First-principles data

C6H16F2N2O6SU [P-1]
functional: r2SCAN+rVV10
zz component of the U electric-field-gradient tensor in its principal axis system: 98.4 ×10²¹ V/m²
η of the EFG at U: 0.25
zz component of the S electric-field-gradient tensor in its principal axis system: -2.84 ×10²¹ V/m²
η of the EFG at S: 0.59
S quadrupolar coupling constant CQ (absolute value): 4.76 MHz
highest pure quadrupole resonance frequency of sulfur: 2.51 MHz